Calculated properties

At the PBEsol level, C2Ge2Mo3Ti (P3m1) shows a C44 of 137.6 GPa, a Voigt-Reuss-Hill Poisson ratio ν_VRH of 0.296, a polycrystalline P-wave velocity of 6.532 km/s, a v_t (polycrystal) of 3.517 km/s and a Debye characteristic temperature from elastic data of 497.1 K.
At the PET-OMat-S (machine-learned potential) level, Cd5HgSe4Te2 (P3m1) shows a C44 of 12.29 GPa, a Voigt-Reuss-Hill Poisson ratio ν_VRH of 0.342, a polycrystalline P-wave velocity of 3.196 km/s, a v_t (polycrystal) of 1.566 km/s and a Debye characteristic temperature from elastic data of 164.7 K.
According to LDA, PPtRu (F-43m) has a C44 of 60.87 GPa, a Voigt-Reuss-Hill Poisson ratio ν_VRH of 0.336, a polycrystalline P-wave velocity of 5.651 km/s, a v_t (polycrystal) of 2.806 km/s and a Debye characteristic temperature from elastic data of 387.9 K.
At the SevenNet-l3i5 (machine-learned potential) level, Y6PO12 (R-3) shows a C44 of 61.15 GPa, a Voigt-Reuss-Hill Poisson ratio ν_VRH of 0.315, a polycrystalline P-wave velocity of 6.559 km/s, a v_t (polycrystal) of 3.409 km/s and a Debye characteristic temperature from elastic data of 480.5 K.